Calculated properties

## 4H-SiC(000-1), otherwise H-terminated, reaction N2(g) → N2* (addition to dangling bonds; one N atom bonds to each site) at two neighbouring top atoms (bare C and bare C), slab model with a 0.98 nm² lateral cell
HSE06-D3(BJ)//r²SCAN+rVV10 results
remark: not checked against measurements
adsorption energy before reaction, E(adsorbed) − E(separated): -0.15 eV
E(product) − E(separated reactants): -0.02 eV

## clean GaN(10-10), reaction B(C2H5)3(g) → B(C2H5)2* + C2H5* (dissociative adsorption; B(C2H5)2 goes to the N atom and C2H5 to the Ga atom) at two top atoms that surface each other across a trough (bare Ga and bare N), 1.32 nm² cell
r²SCAN+rVV10 results
remark: not checked against measurements
adsorption energy before reaction, E(adsorbed) − E(separated): -1.65 eV
E(product) − E(separated reactants): -1.88 eV

## clean Si(111)-2×2 with adatoms, reaction SiH4(g) → SiH3* + H* (dissociative adsorption; SiH3 goes to the Si rest atom and H to the Si adatom) at an adatom and the nearest rest atom (bare Si and bare Si), 1.54 nm² cell
r²SCAN+rVV10 results
remark: not checked against measurements
adsorption energy before reaction, E(adsorbed) − E(separated): -0.25 eV
E(product) − E(separated reactants): -1.91 eV

## OH-terminated amorphous SiO₂ (4.1 OH nm⁻²), etch step (*O)SiF3 + CF4(g) → *OCF3 + SiF4(g) (CF4 breaking the last Si-O back bond; once the site has reacted with 2 HF), Si center with bond distances of 1.56, 1.57 and 1.57 Å to F and 1.60 Å to O before reaction, 1.60 Å bond cleaved, 1.45 nm² simulation cell
HSE06-D3(BJ)//r²SCAN+rVV10 results
remark: not checked against measurements; one patch of a glass that a learned potential made; one site of one small amorphous model; the surface is metastable, as it has a lower form
E_ads = E(surface + reactant) − E(surface) − E(reactant): -0.17 eV
reaction energy from separated reactants to separated products: 0.19 eV
ΔEr for the most favorable site identified (isolated reactants → isolated products): 0.04 eV
energy change on forming the adsorbed products from the separated reactants: -0.04 eV